Computed values

CsIO₆Ti (P312, no. 149), neutral Cs interstitial (Csᵢ), 27-atom cell, chemical potentials of the pure elements by DFT-LDA (remark: doubtful: it includes the strain energy of another functional's geometry) -> defect formation energy -2.49 eV
CrAuSe4 (P2/m), neutral Se vacancy (next to 2 Cr and 1 Se), 24-atom cell, from the pure elements by r2SCAN meta-GGA -> defect formation energy 1.34 eV
In5GaS8 (I-4), neutral H interstitial, 28-atom cell, from the pure elements by r2SCAN meta-GGA -> defect formation energy 0.45 eV
GeHf₂O₈Sn (P2/m, no. 10), neutral Ge antisite on the Hf site (Ge(Hf)), 24-atom cell, chemical potentials of the pure elements by MACE-MPA-0+D3(BJ) (machine-learned potential) -> defect formation energy 6.00 eV